Computed values

Q: What does r2SCANh give for tetragonal ZnBeSe2 in #115?
A: The net magnetic moment μ is 0.00 μ_B/atom.

Task: estimate the r2SCAN result for orthorhombic Li4Rh3Ge in #31.
Answer: net magnetic moment μ 0.00 μ_B/atom

Task: estimate the r2SCAN result for Nb5Be2Si in I4/mcm.
Answer: volumetric mass density 7.03 g/cm^3, energy relative to the most stable decomposition products -26 meV per atom, cohesive energy (E_coh) 5.92 eV per atom and density of states at the Fermi energy 0.73 per eV per atom

Task: estimate the r2SCAN result for hexagonal PrAuPb in #194.
Answer: formation energy from the elements -0.71 eV per atom

Task: estimate the r2SCAN result for tetragonal pentaniobium trisilicide in #140.
Answer: net magnetic moment μ 0.00 μ_B/atom

Task: estimate the r2SCAN+U result for monoclinic Li3Ni2CoO6 in #12.
Answer: volumetric mass density 4.90 g/cm^3 and energy relative to the most stable decomposition products 15 meV per atom

Q: What does AFQMC on cohesion (with the RPA's size correction) give for Cs2As3 in Fmmm?
A: The auxiliary-field QMC cohesive energy E_coh is 2.60 eV per atom and the fraction of the cohesive energy due to electron correlation is 64 %.

Q: What does r2SCAN+U fit to orders give for monoclinic ferric oxychloride in #8 (transition: Curie)?
A: The Curie-Weiss temperature from energy mapping is -545 K, the magnon bandwidth from energy mapping is 69 meV and the spin wave stiffness coefficient from exchange constants fitted to spin configurations is 297 meV Å².